First-principles data

| Crystal | Space group | Case | Functional | Remark | Result |
|---|---|---|---|---|---|
| ZnY4N3 | P63/mmc, #194 | neutral N vacancy (site 1 of 2), 48-atom cell, from the pure elements | PET-MAD-S 1.6 (machine-learned potential) | - | E_form 4.42 eV |
| Ca2MgNi2 | C2/m | Zn substituting for Mg, 1 in 7 | r2SCAN | - | electronic density of states near the Fermi level (within about 0.4 eV) 0.478 states/eV per atom |
| rock-salt MgTe | - | - | r2SCAN | - | strong optical absorption onset E_onset at 10 μm⁻¹ 2.980 eV; reflectivity R(λ = 589 nm) 26.15 %; index of refraction at 589 nm 3.093; k (589 nm) 0.000; index of refraction at 193 nm 1.614; k (193 nm) 2.840 |
| B3AlNAs2P | Amm2, #38 | - | r2SCAN | - | B0 149 GPa |
| Zn2CdMg2Te5 | I-4m2, #119 | - | r2SCAN | - | harmonic average of the effective mass of holes over crystal directions 0.354 m₀ |
| ScAlO3 perovskite | Pnma | Cd substituting for Sc, 1 in 8 | HSE06 | - | calculated maximum gap around the Fermi energy 5.885 eV; calculated occupied-unoccupied gap 0.276 eV; total magnetic moment per cell 1 Bohr magnetons; highest spin moment of any atom 0.315 Bohr magnetons |
| CuPt6Fe | Fm-3m, #225 | neutral Fe vacancy, 32-atom cell | TM | not the ground state; doubtful | total magnetic moment per cell 11.46 Bohr magnetons |
| TiAg2MgS4 | I-4, #82 | (100) slab, 14.1 Å film | BEEF-vdW | - | conduction band minimum below the vacuum level 5.00 eV |
| Rh3Ca4H12 | Im-3m, #229 | O replacing H (1-fold site), 1 in 24 | r2SCAN | - | electronic density of states near the Fermi level (within about 0.4 eV) 0.092 states/eV per atom |
| Y8Ge3PS4 | R-3m, #166 | neutral S vacancy (site 1 of 2), 32-atom cell | LDA | - | electronic density of states near the Fermi level (within about 0.4 eV) 0.324 states/eV per atom |
| Pd4La3Ge4 | C2/m, #12 | Bi replacing Ge (5-fold site), 1 in 12 | rev-vdW-DF2 | - | electronic density of states near the Fermi level (within about 0.4 eV) 0.650 states/eV per atom |
| Ti4P3 | I-43d, #220 | neutral N interstitial, 28-atom cell, P-rich | OFR2 | doubtful: it includes the strain energy of another functional's geometry | E_form 0.82 eV |
| L12 SnNi3 | Pm-3m, #221 | Re replacing Sn, 1 in 8 | PET-OMAD-S (machine-learned potential) | - | ΔE_sub 0.97 eV |
| ZnMn2Te4 | I41/amd | Cd substituting for Zn, 1 in 4 | PBEsol+DMFT | - | long-time d-shell moment in the paramagnet (maximum over sites) 3.903 Bohr magnetons; largest instantaneous d-shell magnetic moment 4.013 Bohr magnetons |
| Al4CuNiRu2 | I4mm, #107 | (100) slab, 6.0 Å film | HSE06 | doubtful: it includes the strain energy of another functional's geometry | surface energy γ 2.13 J/m² |
| CdZn4Se4Te | Imm2 | (010) surface, 6.2 Å film | LDA | doubtful: it includes the strain energy of another functional's geometry | surface energy γ 0.49 J/m² |